DFT results

[DFT-PBEsol] Sc4V3FeO12 (P-1) (remark: doubtful): ΔE_mix vs. Pnma ScVO3 and Pnma ScFeO3 = -10.23 meV atom⁻¹